First-principles data

compound, space group, case, method, remark, result
rhombohedral TaCu3Te3S, R3m, -, r2SCAN+rVV10, -, ρ 6.70 g/cm³; E_hull (compound itself excluded from the hull) 18 meV atom⁻¹; cohesive energy (E_coh) 4.31 eV atom⁻¹
tetragonal Ga2Cd5Se8, I-4m2, -, hybrid DFT (HSE06), -, computed bandgap 1.78 eV
cubic niobium stannide (221) surface, -, -, DFT (r2SCAN), -, specific surface energy 2.07 J m-2
tetragonal Zn3K4F10 (001) surface, I4/mmm, -, r2SCAN+rVV10, -, ionization potential 5.56 eV
LiGa3As2Te2, P-4m2, (100) surface, r2SCAN+rVV10, may be polar, specific surface energy 0.66 J m-2
tetragonal Pt8Re (301) surface, I4/mmm, -, "BEEF-vdW, on RPBE's structures", -, H adsorption energy (BEEF-vdW) -0.35 eV; S adsorption energy (BEEF-vdW) -2.16 eV; BEEF-vdW adsorption energy difference (H minus S) 1.81 eV
orthorhombic CdMg2S3, Fdd2, -, DFT (r2SCAN), -, computed lowest direct bandgap 3.08 eV
Nb5Al3C, P63/mcm, -, DFT (r2SCAN), -, magnetic moment 0.00 μ_B/atom